Relaxed structures from a DFT study of an O vacancy near the interface of SiO2 on Si(001)

They can include metastable forms and reference structures, such as a clean host or a free molecule. Learned potentials proposed many of the starting structures, and made any amorphous part.

A reaction's end (ClH7O85Si166), relaxed in r2SCAN:
259
Lattice="12.1738 0 0 0 12.1738 0 -0.3008 0.1299 29.8115" pbc="T T T"
O 0.985 8.347 0.014
O 6.001 6.07 0.101
Si 9.389 11.246 0.145
O 3.857 1.388 0.216
Si 2.481 8.968 0.413
Si 2.303 0.929 0.532
O 10.449 10.096 0.529
Si 4.508 5.554 0.632
Si 11.749 7.696 0.648
Si 7.142 10.569 0.647
Si 5.33 1.922 0.723
Si 7.488 6.618 0.673
Si 11.951 3.917 0.76
O 9.896 0.317 1.031
Si 9.618 3.296 0.961
Si 2.348 10.993 1.694
Si 3.544 7.345 1.819
Si 6.142 0.078 1.948
Si 7.229 8.588 1.942
Si 1.154 2.429 1.956
Si 12.128 5.883 1.993
Si 10.938 9.433 1.967
Si 4.845 3.744 2.077
Si 8.441 4.98 2.054
Si 9.697 1.388 2.257
Si 5.347 8.009 3.245
Si 0.547 10.425 3.187
Si 4.198 11.563 3.162
Si 2.947 3.142 3.325
Si 1.792 6.65 3.264
Si 6.665 4.29 3.42
Si 10.276 5.565 3.402
Si 9.059 9.09 3.353
Si 7.83 0.688 3.458
Si 11.624 1.776 3.466
Si 3.569 1.223 4.575
Si 1.15 8.552 4.556
Si 4.771 9.801 4.638
Si 10.899 3.678 4.699
Si 2.382 4.921 4.726
Si 6.009 6.181 4.652
Si 8.461 10.959 4.689
Si -0.02 12.109 4.747
Si 7.223 2.486 4.8
Si 9.671 7.344 4.781
Si 1.806 0.611 6.035
Si 5.351 1.835 6.033
Si 4.217 5.529 6.046
Si 11.543 7.974 6.031
Si 2.951 9.156 5.985
Si 6.611 10.365 6.024
Si 9.085 3.075 6.086
Si 0.539 4.308 6.054
Si 7.815 6.734 6.072
Si 10.281 11.557 6.061
Si 9.682 1.229 7.407
Si 1.157 2.457 7.377
Si 4.788 3.676 7.39
Si 8.441 4.901 7.424
Si -0.061 6.135 7.399
Si 3.579 7.351 7.387
Si 7.216 8.556 7.421
Si 10.894 9.756 7.431
Si 2.377 10.964 7.392
Si 6 12.192 7.388
Si 7.835 0.635 8.742
Si 2.968 3.077 8.748
Si 11.507 1.857 8.751
Si 6.61 4.269 8.767
Si 10.281 5.523 8.757
Si 1.763 6.724 8.755
Si 5.397 7.934 8.776
Si 9.053 9.142 8.78
Si 0.546 10.395 8.765
Si 4.188 11.568 8.758
Si -0.067 0.051 10.124
Si 3.57 1.24 10.096
Si 7.237 2.453 10.121
Si 10.904 3.692 10.111
Si 2.379 4.897 10.117
Si 5.99 6.089 10.139
Si 9.644 7.305 10.145
Si 1.132 8.548 10.097
Si 4.79 9.758 10.127
Si 8.44 10.992 10.109
Si 1.756 0.653 11.486
Si 5.394 1.839 11.453
Si 9.068 3.098 11.469
Si 0.573 4.275 11.476
Si 4.171 5.492 11.527
Si 7.816 6.678 11.512
Si 11.488 7.931 11.463
Si 2.951 9.13 11.453
Si 6.612 10.388 11.47
Si 10.265 11.618 11.46
Si 9.679 1.287 12.82
Si -0.023 6.106 12.807
Si 7.188 8.543 12.8
Si 10.836 9.765 12.783
Si 2.329 10.951 12.778
Si 5.987 12.212 12.833
Si 1.192 2.476 12.889
Si 4.801 3.631 12.853
Si 8.444 4.861 12.914
Si 3.533 7.341 12.866
Si 8.991 9.19 14.131
Si 0.501 10.324 14.113
Si 4.13 11.541 14.143
Si 7.823 0.733 14.153
Si 11.502 1.883 14.199
Si 10.358 5.518 14.166
Si 5.372 7.973 14.18
Si 3.044 3.005 14.295
Si 6.574 4.22 14.274
Si 1.737 6.694 14.265
Si 9.726 7.391 15.442
Si 8.362 11.06 15.441
Si -0.107 12.153 15.446
Si 5.978 6.153 15.497
Si 3.561 1.087 15.635
Si 10.927 3.707 15.583
Si 2.498 4.883 15.617
Si 1.052 8.541 15.581
Si 4.768 9.775 15.568
Si 7.129 2.374 15.728
Si 7.952 6.566 16.654
Si 10.266 11.431 16.737
Si 8.898 3.523 16.808
Si 2.828 9.353 16.847
Si 6.441 10.914 16.79
Si 1.752 0.103 16.859
Si 0.655 4.311 16.916
Si 11.248 8.454 16.904
Si 5.512 1.033 16.987
Si 4.308 5.562 17.025
O 8.299 5.027 17.109
O 10.723 9.949 17.267
O 2.311 10.818 17.357
O 0.348 5.764 17.586
H 4.799 4.34 17.731
H 10.017 0.136 17.91
O 7.867 7.593 17.921
O 0.982 3.335 18.185
O 3.085 8.419 18.187
O 6.915 10.142 18.178
O 1.24 0.753 18.268
O 9.314 3.042 18.32
O 11.343 7.839 18.417
Si 4.168 7.293 18.66
Si 11.67 6.323 18.838
Si 7.058 8.657 18.822
O 10.306 5.479 18.971
O 5.563 8.064 18.967
Si 1.529 2.111 19.086
Si 4.55 1.355 19.165
O 3.146 2.217 19.261
Si 9.605 4.123 19.496
O 4.265 12.042 19.792
O 5.635 2.15 20.072
O 3.763 6.7 20.138
O 8.225 4.509 20.21
O 0.38 6.257 20.173
O 7.859 8.786 20.215
O 0.71 2.071 20.49
O 10.632 3.455 20.512
H 2.102 10.926 20.521
O 7.943 1.311 21.046
O 6.119 5.758 20.98
H 2.423 7.834 21.042
Si 3.386 11.4 21.027
O 10.565 0.911 21.197
Si 11.451 2.278 21.225
O 8.845 11.039 21.214
Si 6.501 1.934 21.42
Si 4.702 6.378 21.444
Si 7.307 4.799 21.489
Si 0.51 6.919 21.64
Si 8.13 9.63 21.57
Si 9.106 0.382 21.684
O 1.751 7.945 21.724
O 4.18 10.175 21.728
O 11.323 7.72 21.97
O 3.154 0.392 22.139
O 6.723 3.404 22.073
O 5.003 7.749 22.232
O 3.921 5.264 22.31
O 6.702 9.84 22.284
O 5.69 0.949 22.419
O 9.084 8.849 22.601
Si 5.213 9.311 22.605
O 11.602 2.838 22.736
O 8.152 5.517 22.661
O 0.643 5.683 22.679
Si 4.224 1.121 23.11
O 3.878 2.694 23.127
Si 10.394 8.149 23.211
O 8.991 0.504 23.296
Si 3.81 4.236 23.556
Si 10.826 3.667 23.916
Si 9.214 5.392 23.885
O 9.935 6.838 24.059
Si 1.014 5.303 24.201
O 11.249 9.109 24.205
O 5.003 9.483 24.212
O 2.377 4.458 24.257
O 11.32 0.346 24.403
O 4.177 0.409 24.576
Si 9.835 0.955 24.59
O 4.984 4.578 24.622
O 9.962 2.561 24.741
O -0.163 4.357 24.806
H 7.353 3.073 24.885
O 1.664 11.988 24.934
Cl 6.636 2.015 25.005
O 1.167 6.668 25.039
O 4.791 7.104 25.136
O 8.371 5.045 25.247
Si 5.434 8.549 25.468
O 7.056 8.515 25.645
Si 0.195 12.187 25.574
Si 3.061 12.274 25.707
Si 4.924 5.655 25.828
Si 11.161 9.371 25.811
O 9.212 0.402 25.953
O 9.574 9.385 26.098
O 11.874 10.775 26.234
Si 1.126 7.385 26.483
O 2.27 8.53 26.513
O 0.313 1.321 26.567
O 11.875 8.154 26.627
Si 8.065 9.303 26.646
O 2.911 1.409 26.663
Si 7.768 5.135 26.747
O 3.662 5.276 26.743
O 6.275 5.744 26.699
O 3.293 11.023 26.7
O 7.477 10.807 26.806
O 4.82 9.013 26.897
Si 8.349 12.11 27.212
O 7.54 3.657 27.33
Si 3.318 9.508 27.256
Si 1.575 1.932 27.432
O 1.764 3.554 27.604
O 1.382 6.218 27.602
O 8.753 6.026 27.672
O 7.386 1.074 27.813
Si 2.48 5.016 27.805
O 8.156 8.571 28.087
O 9.368 11.681 28.39
Si 7.36 2.544 28.473
Si 8.749 7.224 28.793
O 3.017 9.427 28.847
O 1.325 1.21 28.866
H -0.146 4.274 29.154
H 6.056 10.494 29.213
O 5.953 2.612 29.287
O 3.185 5.158 29.261
O 10.279 7.469 29.334
O 8.637 2.786 29.42

A reaction's end (ClH7O85Si166), relaxed in r2SCAN:
259
Lattice="12.1738 0 0 0 12.1738 0 -0.3008 0.1299 29.8115" pbc="T T T"
O 0.954 8.373 0.03
Si 9.341 11.29 0.126
O 3.81 1.401 0.211
O 5.953 6.12 0.179
Si 2.268 0.907 0.547
Si 2.449 8.982 0.462
O 10.41 10.15 0.524
Si 4.458 5.55 0.636
Si 7.1 10.596 0.646
Si 5.291 1.938 0.689
Si 11.895 3.944 0.735
Si 11.714 7.733 0.669
Si 7.416 6.7 0.775
Si 9.544 3.342 0.888
O 9.836 0.373 0.999
Si 2.32 11.001 1.739
Si 3.49 7.337 1.836
Si 6.102 0.106 1.938
Si 1.106 2.445 1.926
Si 12.084 5.9 1.992
Si 7.16 8.656 2.006
Si 10.895 9.479 1.963
Si 4.815 3.744 2.07
Si 8.401 5.007 2.055
Si 9.636 1.447 2.219
Si 0.505 10.443 3.205
Si 4.174 11.578 3.178
Si 2.907 3.144 3.308
Si 1.745 6.654 3.278
Si 5.283 8.026 3.274
Si 7.795 0.714 3.444
Si 11.572 1.802 3.438
Si 6.63 4.301 3.417
Si 10.24 5.576 3.404
Si 9.028 9.125 3.366
Si 3.534 1.237 4.578
Si 1.113 8.562 4.565
Si 10.871 3.691 4.697
Si 2.353 4.92 4.724
Si 5.979 6.191 4.653
Si 4.729 9.819 4.662
Si 8.432 10.992 4.692
Si 12.109 12.141 4.74
Si 7.19 2.5 4.799
Si 9.642 7.361 4.778
Si 1.769 0.623 6.033
Si 5.321 1.847 6.033
Si 4.189 5.533 6.045
Si 11.514 7.979 6.037
Si 2.912 9.168 6
Si 6.585 10.378 6.027
Si 9.058 3.08 6.081
Si 0.514 4.309 6.054
Si 7.79 6.743 6.068
Si 10.253 11.574 6.066
Si 9.66 1.241 7.41
Si 1.135 2.463 7.384
Si 4.766 3.685 7.393
Si 8.422 4.907 7.416
Si 12.095 6.136 7.398
Si 3.56 7.357 7.388
Si 7.2 8.566 7.418
Si 10.872 9.764 7.43
Si 2.342 10.977 7.4
Si 5.974 12.204 7.389
Si 7.816 0.64 8.741
Si 11.487 1.859 8.756
Si 2.95 3.08 8.753
Si 6.596 4.273 8.762
Si 10.263 5.518 8.751
Si 1.749 6.719 8.754
Si 5.386 7.938 8.773
Si 9.039 9.143 8.78
Si 0.521 10.393 8.774
Si 4.164 11.577 8.759
Si -0.084 0.052 10.128
Si 3.557 1.247 10.105
Si 7.229 2.459 10.118
Si 10.889 3.693 10.114
Si 2.368 4.897 10.124
Si 5.987 6.092 10.136
Si 9.631 7.296 10.137
Si 1.118 8.537 10.097
Si 4.784 9.765 10.12
Si 8.433 10.996 10.104
Si 2.95 9.12 11.437
Si 1.74 0.653 11.489
Si 5.396 1.837 11.452
Si 9.056 3.099 11.473
Si 0.559 4.271 11.479
Si 4.175 5.486 11.523
Si 7.815 6.666 11.517
Si 11.474 7.904 11.456
Si 6.615 10.386 11.465
Si 10.253 11.619 11.464
Si 9.678 1.296 12.826
Si -0.043 6.087 12.825
Si 7.186 8.535 12.793
Si 10.824 9.743 12.755
Si 2.331 10.939 12.756
Si 6.009 12.212 12.83
Si 1.18 2.477 12.895
Si 4.825 3.632 12.852
Si 8.446 4.854 12.936
Si 3.537 7.335 12.855
Si 8.994 9.174 14.119
Si 0.495 10.29 14.066
Si 4.151 11.511 14.106
Si 7.839 0.741 14.176
Si 11.49 1.899 14.221
Si 10.352 5.492 14.216
Si 1.741 6.682 14.245
Si 5.38 7.948 14.175
Si 3.063 2.998 14.263
Si 6.588 4.209 14.307
Si 8.388 11.044 15.428
Si -0.108 12.12 15.375
Si 5.989 6.146 15.522
Si 9.707 7.387 15.458
Si 3.606 1.074 15.569
Si 2.533 4.876 15.578
Si 1.044 8.525 15.554
Si 4.775 9.749 15.55
Si 10.93 3.697 15.679
Si 7.173 2.379 15.785
Si 1.786 0.083 16.715
Si 7.946 6.58 16.707
Si 10.297 11.416 16.719
Si 2.819 9.339 16.813
Si 6.459 10.889 16.753
Si 5.54 0.981 16.944
Si 0.726 4.328 16.912
Si 11.249 8.442 16.895
Si 8.906 3.546 16.968
Si 4.299 5.569 17.033
O 8.318 5.063 17.208
O 10.747 9.941 17.276
O 2.321 10.819 17.291
O 0.486 5.812 17.552
H 4.776 4.347 17.748
H 10.058 0.146 17.876
O 7.835 7.611 17.971
O 1.255 0.804 18.067
O 1.113 3.396 18.202
O 3.02 8.418 18.17
O 6.914 10.163 18.17
O 11.336 7.801 18.398
O 9.243 3.091 18.514
Si 4.113 7.312 18.66
Si 11.809 6.326 18.824
Si 7.005 8.688 18.84
O 5.493 8.128 18.936
Si 1.642 2.074 18.961
O 10.55 5.346 19.002
Si 4.602 1.182 19.123
O 3.253 2.122 19.161
Si 9.783 4.101 19.674
O 4.218 11.885 19.736
O 5.704 1.851 20.087
O 0.556 6.36 20.132
O 3.718 6.734 20.152
O 0.857 1.87 20.349
O 7.763 8.841 20.255
O 8.591 4.74 20.546
O 10.818 3.306 20.601
O 6.142 5.814 20.579
H 2.05 11.04 20.742
O 8.093 1.357 21.061
Si 3.428 11.381 21.084
O 10.689 0.764 21.163
Si 11.67 2.065 21.179
H 2.339 8.221 21.174
Si 4.804 6.382 21.324
Si 6.62 1.928 21.406
Si 7.246 4.946 21.387
O 8.859 11.013 21.361
Si 0.542 6.999 21.614
Si 8.097 9.611 21.64
Si 9.208 0.375 21.714
O 1.564 8.241 21.743
O 4.156 10.082 21.728
O 6.649 3.499 21.766
O 11.216 7.505 21.932
O 3.457 0.41 22.174
O 5.123 7.712 22.175
O 4.296 5.199 22.292
O 6.69 9.875 22.386
O 5.977 1.067 22.633
O 0.904 5.798 22.629
O 9.007 8.698 22.609
Si 5.214 9.263 22.625
O -0.03 2.435 22.682
O 7.505 5.844 22.727
H 10.517 4.25 23
Si 4.455 1.13 23.217
O 4.07 2.69 23.248
Si 10.265 7.869 23.177
O 9.132 0.64 23.309
Si 4.082 4.253 23.587
Si 11.38 3.371 23.775
O 9.729 6.484 23.881
Si 8.396 5.571 24.047
Si 1.248 5.378 24.14
Cl 8.248 3.533 24.165
O 2.639 4.61 24.163
O 11.147 8.736 24.23
O 4.916 9.389 24.221
O 11.357 12.141 24.406
Si 10.05 0.89 24.605
O 4.318 0.393 24.667
O 0.171 4.297 24.677
O 10.623 2.384 24.799
O 5.142 4.543 24.791
O 1.776 11.87 24.886
O 1.265 6.67 25.086
O 4.779 7.036 25.209
O 7.839 5.894 25.511
Si 5.385 8.505 25.504
Si 0.298 11.93 25.546
O 7.004 8.566 25.657
Si 3.131 12.216 25.719
Si 11.138 9.164 25.801
O 9.222 0.51 25.919
Si 4.818 5.616 25.975
O 9.567 9.364 26.113
O -0.151 10.487 26.174
O 0.35 1.058 26.559
Si 1.092 7.286 26.568
Si 8.045 9.328 26.644
O 2.913 1.35 26.667
O 3.451 5.169 26.677
O 11.79 7.953 26.671
O 2.196 8.464 26.692
O 3.292 10.972 26.739
O 7.503 10.851 26.754
O 4.772 8.956 26.936
Si 7.466 5.308 26.973
O 7.401 3.711 27.196
O 5.923 5.759 27.151
Si 8.344 12.177 27.154
Si 3.287 9.468 27.331
Si 1.547 1.784 27.438
O 7.337 1.153 27.655
O 1.681 3.415 27.658
O 1.268 6.09 27.668
Si 2.376 4.895 27.838
O 8.551 5.969 27.969
O 8.111 8.598 28.089
Si 7.284 2.6 28.367
O 9.315 11.763 28.376
O 1.296 1.072 28.874
Si 8.667 7.302 28.915
O 3.03 9.456 28.93
H -0.192 4.318 29.137
O 5.894 2.605 29.223
O 3.172 5.102 29.246
H 6.012 10.496 29.216
O 8.554 2.875 29.323
O 10.226 7.522 29.369

A reaction's end (ClH7O85Si166), relaxed in r2SCAN:
259
Lattice="12.1738 0 0 0 12.1738 0 -0.3008 0.1299 29.8115" pbc="T T T"
O 0.967 8.328 0.016
O 5.98 6.088 0.109
Si 9.367 11.277 0.123
O 3.784 1.391 0.228
Si 2.46 8.955 0.417
Si 2.233 0.932 0.547
O 10.424 10.115 0.492
Si 4.489 5.566 0.637
Si 7.123 10.588 0.635
Si 5.268 1.927 0.685
Si 7.464 6.642 0.683
Si 11.725 7.69 0.654
Si 11.941 3.949 0.803
Si 9.561 3.31 0.919
O 9.892 0.332 1.022
Si 2.316 10.992 1.688
Si 3.52 7.348 1.833
Si 6.113 0.1 1.923
Si 7.203 8.611 1.942
Si 10.908 9.451 1.935
Si 1.121 2.441 1.984
Si 12.095 5.904 2.043
Si 4.827 3.746 2.064
Si 8.424 4.998 2.053
Si 9.678 1.415 2.235
Si 4.174 11.574 3.147
Si 5.325 8.023 3.248
Si 0.516 10.429 3.178
Si 2.933 3.15 3.327
Si 1.773 6.664 3.285
Si 9.039 9.11 3.34
Si 7.807 0.708 3.434
Si 6.646 4.298 3.41
Si 10.239 5.581 3.426
Si 11.588 1.792 3.477
Si 3.553 1.229 4.572
Si 5.991 6.19 4.646
Si 1.128 8.568 4.562
Si 4.75 9.819 4.633
Si 10.874 3.692 4.712
Si 2.368 4.926 4.733
Si 8.441 10.98 4.673
Si -0.045 12.117 4.742
Si 7.206 2.496 4.793
Si 9.643 7.369 4.785
Si 1.786 0.62 6.027
Si 5.337 1.843 6.028
Si 4.204 5.538 6.047
Si 11.522 7.985 6.033
Si 2.933 9.172 5.984
Si 6.595 10.379 6.015
Si 9.062 3.082 6.091
Si 0.523 4.316 6.058
Si 7.792 6.747 6.073
Si 10.259 11.566 6.057
Si 9.668 1.237 7.408
Si 1.144 2.463 7.376
Si 4.778 3.684 7.388
Si 8.426 4.913 7.423
Si -0.075 6.146 7.4
Si 3.565 7.364 7.384
Si 7.197 8.571 7.418
Si 10.876 9.767 7.431
Si 2.361 10.978 7.391
Si 5.988 12.202 7.386
Si 7.823 0.641 8.743
Si 2.958 3.085 8.745
Si 11.495 1.863 8.75
Si 6.598 4.277 8.767
Si 10.269 5.53 8.757
Si 1.752 6.735 8.753
Si 5.382 7.946 8.775
Si 9.038 9.149 8.779
Si 0.531 10.405 8.764
Si 4.176 11.579 8.755
Si -0.075 0.059 10.125
Si 3.563 1.25 10.094
Si 7.23 2.461 10.12
Si 10.897 3.698 10.111
Si 2.371 4.906 10.113
Si 5.981 6.099 10.138
Si 9.634 7.312 10.143
Si 1.123 8.559 10.097
Si 4.779 9.769 10.125
Si 8.43 10.998 10.109
Si 1.751 0.659 11.485
Si 5.388 1.845 11.451
Si 9.061 3.103 11.467
Si 0.569 4.279 11.474
Si 4.163 5.499 11.525
Si 7.808 6.683 11.511
Si 11.48 7.937 11.46
Si 2.944 9.141 11.454
Si 6.604 10.394 11.469
Si 10.257 11.623 11.46
Si 9.675 1.292 12.819
Si 4.798 3.638 12.85
Si -0.026 6.112 12.803
Si 7.183 8.549 12.798
Si 10.833 9.77 12.782
Si 2.329 10.962 12.782
Si 5.983 12.217 12.832
Si 1.192 2.481 12.888
Si 8.441 4.866 12.913
Si 3.529 7.349 12.864
Si 8.987 9.196 14.128
Si 0.5 10.327 14.11
Si 7.819 0.736 14.152
Si 11.502 1.886 14.195
Si 10.358 5.521 14.163
Si 5.37 7.979 14.18
Si 4.134 11.547 14.151
Si 3.049 3.004 14.296
Si 6.57 4.225 14.272
Si 1.735 6.696 14.261
Si 9.726 7.396 15.436
Si 8.364 11.066 15.441
Si -0.102 12.156 15.441
Si 5.978 6.159 15.495
Si 10.932 3.71 15.58
Si 2.503 4.884 15.608
Si 1.056 8.545 15.577
Si 4.772 9.779 15.575
Si 3.577 1.093 15.651
Si 7.128 2.378 15.725
Si 7.954 6.57 16.649
Si 10.27 11.438 16.733
Si 1.762 0.098 16.85
Si 8.897 3.528 16.794
Si 6.448 10.918 16.798
Si 0.667 4.307 16.91
Si 11.25 8.462 16.893
Si 2.832 9.347 16.853
Si 5.53 1.04 17.015
Si 4.31 5.56 17.021
O 8.299 5.031 17.103
O 10.724 9.955 17.262
O 2.313 10.813 17.36
O 0.362 5.768 17.565
H 4.802 4.336 17.724
H 10.022 0.141 17.907
O 7.874 7.593 17.921
O 1.007 3.341 18.187
O 3.087 8.41 18.192
O 6.925 10.142 18.183
O 1.247 0.755 18.253
O 9.308 3.041 18.305
O 11.35 7.843 18.404
Si 4.175 7.285 18.661
Si 11.686 6.328 18.817
Si 7.063 8.656 18.821
O 10.322 5.482 18.946
O 5.568 8.062 18.962
Si 1.553 2.106 19.073
Si 4.573 1.345 19.209
O 3.167 2.203 19.26
Si 9.635 4.12 19.472
O 4.286 12.02 19.805
O 0.404 6.263 20.144
O 3.79 6.683 20.144
O 5.595 2.123 20.2
O 8.283 4.499 20.235
O 7.858 8.778 20.218
O 10.698 3.44 20.443
O 0.749 2.039 20.484
H 2.114 10.972 20.606
O 6.155 5.733 20.945
O 7.953 1.308 21.02
H 2.483 7.834 21.023
O 10.577 0.891 21.139
Si 3.439 11.382 21.062
Si 11.473 2.251 21.176
O 8.854 11.03 21.209
Si 4.747 6.35 21.436
Si 6.546 1.946 21.494
Si 7.354 4.811 21.498
Si 9.121 0.379 21.647
Si 0.556 6.937 21.603
Si 8.149 9.617 21.572
O 1.782 7.98 21.669
O 4.218 10.114 21.696
O 11.371 7.733 21.948
O 6.798 3.42 22.116
O 3.31 0.349 22.209
O 5.063 7.712 22.233
O 3.992 5.233 22.318
O 6.733 9.826 22.31
O 5.841 1.013 22.623
O 0.72 5.697 22.631
O 9.121 8.836 22.585
Si 5.244 9.275 22.606
O 11.59 2.803 22.691
O 8.172 5.571 22.662
Si 4.322 1.115 23.206
O 3.912 2.672 23.162
Si 10.438 8.145 23.191
O 9.01 0.543 23.259
Si 3.857 4.218 23.572
Si 10.846 3.674 23.852
Si 9.23 5.406 23.885
O 10.003 6.827 24.036
O 2.42 4.474 24.249
Si 1.056 5.313 24.159
O 11.278 9.112 24.19
O 5.001 9.454 24.206
O 11.325 0.288 24.407
Si 9.857 0.935 24.563
O 4.247 0.441 24.683
O 10.03 2.546 24.728
O -0.127 4.351 24.718
O 5.025 4.517 24.658
O 1.712 11.966 24.937
O 1.175 6.669 25.013
O 4.793 7.067 25.111
O 8.428 5.09 25.261
Si 5.433 8.511 25.46
O 7.057 8.494 25.63
Si 0.231 12.147 25.563
Si 4.939 5.63 25.833
Si 11.171 9.352 25.798
Si 3.087 12.262 25.759
O 9.129 0.452 25.899
O 9.58 9.388 26.068
O 11.904 10.743 26.233
H 10.295 2.993 26.404
O 0.333 1.284 26.54
Si 1.123 7.367 26.468
O 2.259 8.519 26.509
O 11.866 8.125 26.612
Si 8.071 9.286 26.623
O 2.906 1.377 26.731
Si 7.763 5.107 26.733
O 3.674 5.262 26.747
O 6.286 5.758 26.695
O 3.309 10.995 26.731
O 7.476 10.788 26.776
O 4.815 8.965 26.891
O 7.459 3.603 27.232
Si 8.299 12.122 27.175
Si 3.32 9.473 27.265
Si 1.551 1.921 27.452
Cl 10.7 3.567 27.497
O 1.785 3.537 27.609
O 1.381 6.197 27.578
O 7.29 1.074 27.719
O 8.693 5.984 27.726
Si 2.484 5.004 27.801
O 8.173 8.562 28.065
Si 7.247 2.535 28.414
O 9.322 11.748 28.367
Si 8.726 7.213 28.801
O 1.247 1.22 28.884
O 3.014 9.384 28.854
O 5.814 2.59 29.185
H 6.043 10.503 29.197
H 0.025 4.421 29.292
O 3.173 5.173 29.262
O 10.261 7.446 29.339
O 8.44 2.781 29.463
